DFT results

Within PBE, GeSn2N4 (R3m) is found to have a volume of 13 Å3/atom. Within r2SCAN, Ti-site Ru (Ru_Ti) in TiNbO4 (Pmma, No. 51) (1 in 4) is found to have a density of states within about 0.4 eV of the Fermi energy of 0.178 states/eV per atom. Within PBE, the (10-10) face of CoNi2Si6 (P-3m1, No. 164) (6.6 Å film) is found to have a ⟨dNN⟩ of 2.301 Å, a film thickness (nucleus to nucleus) of 5.390 Å and a shortest interatomic distance of 2.247 Å. Nb-site Ti (Ti_Nb) in D019 NbCo3 (1 in 6) was studied in LDA (remark: doubtful: it includes the strain energy of another functional's geometry), where its energy of substitution equals 0.2 eV. rhombohedral Bi (R-3m, No. 166) was studied in PBE (remark: doubtful), where its density of states within about 0.2 eV of the Fermi energy equals 0.044 states/eV per atom. The (11-20) surface of CaAl2PbSi (P3m1) (8.7 Å film) was studied in LDA, where its CBM depth below vacuum equals 3.7 eV. Within HSE06, the (0 0 1) face of rocksalt PbS (14.6 Å film) is found to have a CBM depth below vacuum of 3.3 eV. When PbS (Fm-3m) is measured, the electron affinity is 4.6 eV (300 K). The (1 0 0) face of Ba3Ge2 (P43212, No. 96) (12.5 Å film) was studied in PBE (remark: doubtful: it includes the strain energy of another functional's geometry), where its γ_surf equals 0.5 J/m^2. A neutral missing Ti atom (v_Ti) in TiSi (Cmmm, No. 65) (32-atom cell) was studied in r2SCAN, where its average nearest-neighbor outward relaxation at the defect site equals -0.058 Å and its greatest distance moved by any host atom equals 0.133 Å. ZrAs2S6 (P42/m, No. 84) was studied in PBE, where its effective mass of electrons equals 0.73 m0. Within PBEsol, ZrGeO4 (C2/m, No. 12) is found to have a heat of formation of -2.5 eV/atom. A neutral missing Mg atom (v_Mg) in wurtzite MgO (P63mc, No. 186) (36-atom cell) was studied in PBE+D3(BJ), where its total magnetic moment per cell equals 2 μ_B and its maximum atom-resolved spin moment equals 0.402 μ_B. Within HSE06, the (10-10) surface of ScAlN2 (R-3m) (4.4 Å film) is found to have a CBM depth below vacuum of 2.9 eV. Within PBEsol, Ru4GeP (P4mm, No. 99) is found to have a volume of 14 Å3/atom. Within PBE, Cs2NiO2 (I4/mmm, No. 139) is found to have a maximum atom-resolved spin moment of 1.119 μ_B. Within r2SCAN, the (1 0 0) face of Sc2Ni2Sn (P4/mbm, No. 127) (10.7 Å film) (remark: doubtful: it includes the strain energy of another functional's geometry) is found to have a γ_surf of 1.5 J/m^2. Within PBEsol, a sheet of Pt3TeSSe4 (remark: doubtful) is found to have a CBM depth below vacuum of 4.6 eV. Neutral antisite In on the Ga sublattice (In_Ga) in In2GaSb3 (P3m1, No. 156) (24-atom cell, from the pure elements) was studied in SevenNet-0 (machine-learned potential), where its formation enthalpy equals 0.0 eV. Neutral N at an interstitial site (N_i) in Hf7ZrC8 (P4/mmm, No. 123) (32-atom cell) was studied in PBE, where its greatest distance moved by any host atom equals 0.581 Å. Within WC, Ti3Ni3Cd2Si (Amm2, No. 38) (remark: doubtful: it includes the strain energy of another functional's geometry) is found to have a ΔE_mix vs. P-62m TiNiCd and P-62m TiNiSi of -28.23 meV/atom. The (1 0 0) face of SrAg2AlSb (I4mm, No. 107) (8.9 Å film) was studied in LDA, where its γ_surf equals 0.9 J/m^2. Within LDA, S-site N (N_S) (site 2 of 2) in TaS2 (R-3m, No. 166) (1 in 16) is found to have a density of states within about 0.4 eV of the Fermi energy of 0.407 states/eV per atom. The (0 1 0) face of LaCN2Cl (P21/m, No. 11) (4.0 Å film) was studied in PBEsol, where its calculated electronic band gap equals 3.7 eV. The (1 0 0) face of ThCr2Si2-type BaPd2As2 (I4/mmm, No. 139) (6.7 Å film) was studied in PBEsol, where its γ_surf equals 0.8 J/m^2. The (11-20) face of MgCdZnO3 (P3m1, No. 156) (7.9 Å film) was studied in LDA, where its ionization energy equals 5.5 eV. Within r²SCAN+D4, a neutral Zn vacancy in ZnAl2Se4 (I-4) (35-atom cell, from the pure elements) (remark: doubtful: it includes the strain energy of another functional's geometry) is found to have a formation enthalpy of 3.8 eV. In4AsSb3 (Amm2, No. 38) was studied in PET-OMAD-S (machine-learned potential), where its volume equals 33 Å3/atom. Within PBEsol, Ge-site Bi (Bi_Ge) in GeSi2 (P-3m1, No. 164) (under +1% of biaxial strain in the (0001) plane ({111} on the underlying cubic axes), 1 in 8) (remark: doubtful) is found to have a total magnetic moment per cell of 0.306 μ_B and a maximum atom-resolved spin moment of 0.009 μ_B. Neutral antisite Nb on the Mo sublattice (Nb_Mo) in NbMoS4 (P-6m2, No. 187) (24-atom cell) was studied in SCAN (remark: doubtful), where its density of states within about 0.4 eV of the Fermi energy equals 0.464 states/eV per atom. A neutral F interstitial in Ca2Ti2MnO8 (C2/m) (26-atom cell) was studied in PBEsol, where its greatest distance moved by any host atom equals 0.369 Å. Within PBE, LuZrSb (I4/mmm, No. 139) is found to have a heat of formation of -0.7 eV/atom. Within LAK, an atomically thin sheet of Bi2Sb2SeSTe4 (remark: doubtful) is found to have a CBM depth below vacuum of 5.0 eV.